## ferroelectric orthorhombic hafnium oxide, Y–Zr complex (Y(Hf)–Zr(Hf)), charge 0, spin 1/2, about C1 symmetry, nucleus: O with 3 Hf at 2.13 to 2.25 Å and 1 O at 2.35 Å, with the most spin
hybrid DFT (HSE06) results
remark: the electron may be partly the host's own
net p spin on the atom (in its PAW sphere): 0.493 electrons

## α-Al2O3 (R-3c), C on Al's site next to Mg on Al's site, charge +2, spin 1, about C1 symmetry, nucleus: O with 3 Al at 1.79 to 1.87 Å, 2.55 Å from the atom with the most spin
hybrid DFT (HSE06) results
net p spin on the atom (in its PAW sphere): 0.051 electrons

## wurtzite aluminum nitride (P6_3mc, #186), Ca–S complex (Ca(Al)–S(N)), charge +1, spin 1/2, about Cs symmetry, nucleus: N with 3 Al at 1.89 to 1.97 Å and 1 Ca at 2.18 Å, with the most spin
hybrid DFT (HSE06) results
net p spin on the atom (in its PAW sphere): 0.489 electrons

## monoclinic zirconia (P2_1/c, #14), Ge–Si complex (Ge(Zr)–Si(Zr)), charge +1, spin 1/2, about C1 symmetry, nucleus: O with 3 Zr at 2.12 to 2.25 Å and 1 O at 2.14 Å, with the most spin
hybrid DFT (HSE06) results
net p spin on the atom (in its PAW sphere): 0.488 electrons